Computed values

Calculations on Cd$_2$Zn$_4$S$_5$Se in Pm with LDA yield a calculated maximum bandgap in the neighbourhood of the Fermi energy of 1.194 eV and a calculated HOMO-LUMO gap of 1.194 eV.
Calculations on ZrRu$_2$Ge$_2$ in I4/mmm with PBEsol yield a bulk modulus of 183 GPa.
Calculations on Ir$_2$Si in Pnma with HSEsol+SOC yield a D(E) averaged from about 0.4 eV below to about 0.4 eV above E$_F$ of 0.351 states/eV per atom.
With HSE03, we obtain for silver substituting for palladium in Sc$_5$Pd$_4$Si$_6$ in Immm (doped with 8.33% silver) a D(E) averaged from about 0.4 eV below to about 0.4 eV above E$_F$ of 0.242 states/eV per atom.
With HSE06, we obtain for boron substituting for silicon (site 5 of 8) in ordered Si$_{0.5}$Ge$_{0.1875}$Sn$_{0.3125}$ in P1 (1-in-16 replacement) a calculated maximum bandgap in the neighbourhood of the Fermi energy of 0.401 eV and a calculated HOMO-LUMO gap of 0.000 eV.
With LDA, we obtain for a slab cut parallel to the (110) plane of ScIrGa$_2$ (thickness t ≈ 8 Å (ordered-cell indices), Mg substitution at the outermost Sc sites) a work function φ of 4.07 eV.
With r2SCAN, we obtain for a (11$\bar{2}$0)-oriented surface of BaOsCoO$_6$ in P312 (d$_{slab}$ = 7.6 Å) a surface energy γ of 0.78 J m-2.
Calculations on a nanosheet of YFBr$_2$ in P6$_3$/mmc (layer count 1) with HSE06+D3 yield a valence band maximum below the vacuum level of 8.35 eV.
Calculations on a neutral Si vacancy in SnGe6Si in R3m (32-atom cell) with BEEF-vdW yield a D(E) averaged from about 0.4 eV below to about 0.4 eV above E$_F$ of 0.151 states/eV per atom.
With PBEsol, we obtain for the (100) surface of Zr5Ru in C2/m (20.5 Å film) a calculated electronic band gap of 0.00 eV.
With r2SCAN, we obtain for Hf substituting for Y (next to 2 C and 1 N) in Y8C3N in R-3m (12.5% Hf) a D(E) averaged from about 0.4 eV below to about 0.4 eV above E$_F$ of 0.716 states/eV per atom.
With r2SCAN, we obtain for a neutral carbon-site vacancy in Zr$_4$ZnC$_2$Bi in P$\bar{6}$m2 (32-atom supercell) a D(E) averaged from about 0.4 eV below to about 0.4 eV above E$_F$ of 0.541 states/eV per atom.
With SCAN+rVV10, we obtain for hafnium substituting for platinum in 1T-platinum diselenide (1-in-9 replacement) a D(E) averaged from about 0.4 eV below to about 0.4 eV above E$_F$ of 0.047 states/eV per atom.
Calculations on the (101) surface of Mg4FeRh5 in P4/mmm (9.0 Å film) with HSE06 yield a D(E) averaged from about 0.2 eV below to about 0.2 eV above E$_F$ of 0.289 states/eV per atom, a spin polarization near the Fermi level of -11.69 % and a maximum local spin moment of 3.704 μB.
With LDA, we obtain for the (11-20) surface of wurtzite AlP in P63mc (11.6 Å film) (remark: doubtful: it includes the strain energy of another functional's geometry) a surface energy γ of 0.99 J m-2.
Calculations on BaZn$_2$Bi$_2$ in I4/mmm with r²SCAN+D3(BJ)-ATM yield a volume of 27.9 Å³/atom.